Computed values

[PBEsol on rescaled r2SCAN geometries] Si (space group Fd-3m), cleavage through a sheet of C on Si sites in the (111) plane, 1.95 C per nm² or 1 per 4 primitive cells of the plane, neutral cell, cut between atomic planes 2.36 Å apart (remark: not checked against measurements; may be of another magnetic state): W_sep(with C) − W_sep(pure) per C atom for rigid cleavage = 0.19 eV, ideal cleavage strength (rigid separation, estimated at the opening where the r2SCAN stress peaks) = 22.9 GPa, peak traction change Δσ_max/σ_max,0 relative to the pure crystal (estimated at the r²SCAN peak opening) = 7.0 %